Simulation summary

We ran r2SCAN on tetragonal FeMnAs and found that its main component Vzz of the EFG tensor at As is -2.96 ×10²¹ V/m², its quadrupole asymmetry parameter for arsenic is 0.00, its modulus of the arsenic nuclear quadrupole coupling e²Qq/h is 22.3 MHz and its highest-frequency As NQR line is 11.1 MHz. We ran r2SCAN on AlCdAgF6 [P-31c] and found that its enthalpy of formation is -2.8 eV per atom.